Calculated properties

| formula | space group | case | theory | remark | surface energy [J/m2] |
|---|---|---|---|---|---|
| monoclinic In4Bi(001) | C2/m | 16.5 Å film | LDA | doubtful: it includes the strain energy of another functional's geometry | 0.52 |
| tetragonal Cs2CuAuCl2Br4(100) | I4/mmm | 3.7 Å film | r2SCAN+D3(BJ)+SOC | - | 0.25 |
| corundum-type V2O3(10-11) | R-3c | 7.9 Å film | PET-OMat-S (machine-learned potential) | - | 1.72 |
| orthorhombic TaPd2(010) | Immm | 3.8 Å film | r2SCAN | - | 2.51 |
| tetragonal Ba2ScO4(001) | I4/mmm | 19.8 Å film | HSE06 | doubtful: it includes the strain energy of another functional's geometry | 0.47 |
| tetragonal TiTaMo2(110) | P4mm | 11.1 Å film | HISS | doubtful: it includes the strain energy of another functional's geometry | 2.76 |
| rhombohedral Ru2PtNiAl4(11-20) | R-3m | 6.3 Å film | PET-OMat-S (machine-learned potential) | - | 1.76 |
| Ca3MnGa3Ge2 | P-62m | (10-10) surface, 6.0 Å film | MACE-MPA-0 (machine-learned potential) | - | 0.83 |